Calculated properties

| Formula | Symmetry | Case | Theory | Remark | Result |
|---|---|---|---|---|---|
| Zn2AlO2N | No. 36 | (100) surface plane, ZnO-terminated, with AlN beneath, from the bulk band edges | r2SCAN | - | ionisation energy 5.91 eV |
| olivine-type Mg2SiS4 | No. 62 | point defect S_{i} | HSE06 | further charges may be stable | (+2/0) thermodynamic transition level above the valence band edge 0.64 eV; (+2/0) thermodynamic transition level below the conduction band edge 3.39 eV; (0/−2) thermodynamic transition level above the valence band edge 3.12 eV; (0/−2) thermodynamic transition level below the conduction band edge 0.90 eV |
| BiSnBS4 | No. 4 | point defect Be_{B} | r²SCAN+rVV10 with HSE06 band edges | further charges may be stable | (+1/−1) thermodynamic transition level above the valence band edge 0.45 eV; (+1/−1) thermodynamic transition level below the conduction band edge 1.60 eV |
| HfZr5N5 | C2/m | (20-1) surface, ending in Zr3N2 over HfZr2N3 and, on the other side, ending in HfZr2N3 over Zr3N2 | r2SCAN | - | mean E_surf 1.65 J/m^2; average of the principal surface stresses (mean of both faces, tension positive) 3.8 N/m |
| gallium(III) arsenide | - | migration of the Zr_{Ga}–V_{Ga} pair, doubly negative | HSE06 | - | three-dimensional migration energy 2.10 eV; highest transition state energy for dopant hopping 0.37 eV |
| gallium(III) phosphide | - | H_{i}–V_{P} center | HSE06 | v_P–H_i(-2) can rearrange into a lower defect; v_P–H_i can rearrange into a lower defect; v_P(-3) can rearrange into a lower defect; v_P can rearrange into a lower defect; a lower state of v_P(-3) may be missing | pairing energy (Fermi energy at the conduction band edge, positive = bound) 0.97 eV |
| Ta5S8 | No. 12 | - | r²SCAN+rVV10 | - | strain ε of the layer when freed from the bulk 0.0 %; centre-to-centre layer separation in the crystal 12.46 Å; shortest interlayer contact 3.49 Å |
| alpha-quartz germanium oxide | No. 152 | V_{O}–Y_{Ge} center | PBE0 | the host may rearrange around Y_Ge–v_O(-1); Y_Ge can rearrange into a lower defect | pairing energy (Y_{Ge} (q = -1) + V_{O} (q = 0) -> (Y_{Ge}–V_{O}) (q = -1), positive = bound) 0.36 eV |
| monoclinic Gd2O3 | C2/m | (20-1) surface, ending in O over O and 2 Gd | r2SCAN | - | computed E_g(surface) 3.98 eV |
| C12H16CaK2N12O16 | No. 12 | (22-1) surface plane, terminated by HO (out of HON), with H (out of C2H2ON), CN (out of CHN), HO2, a half layer of K2C2, HON, H (out of CHN), C2HON (out of C2H2ON), N (out of HON) and CHON beneath, from the bulk band edges | r²SCAN+rVV10 | - | electron affinity χ 1.63 eV |
| C12H12BN8Tl | No. 2 | (001) surface plane, terminated by H (out of NH), with a half layer of C2H2, C, H, N (out of NH) and Tl beneath | r²SCAN+rVV10 | - | outward relaxation of surface H atoms relative to the slab center -0.05 Å |
| Sr4Se3S | No. 166 | point defect N_{Se}, 6c site (0, 0, 0.25), most favorable growth conditions for this defect | r²SCAN+rVV10 with HSE06 band edges | - | E_form (E_F at midgap) 1.51 eV |